Computed values

When the (110) IrNbTaTi surface [F-43m] (film thickness 13.4 Å) is calculated with r2SCAN, the mean distance to the closest neighbouring atom is 2.693 angstrom, the film thickness measured between the outermost atomic centers is 11.57 angstrom and the minimum interatomic distance is 2.619 angstrom.
We ran HSE06+D3 on a 2D form of Mo2S3Se3Ti [Cm] (number of layers: 2) and found that its mean distance to the closest neighbouring atom is 2.414 angstrom, its thickness d from the bottommost to the topmost atom is 9.758 angstrom and its mean spacing of neighbouring layers is 6.343 angstrom.